Al1 Ca2 Zn1 [No. 63] by PBEsol => wavenumber of the lowest-lying optical phonon at the Brillouin zone centre (negative if imaginary) 87.29 cm^-1, λ 0.353, electron mean free path at 300 K 6.185 nm
Ge3 Li3 Lu2 Pt3 Sc1 [No. 44] by HSE06 => calculated E_gap 1.09 eV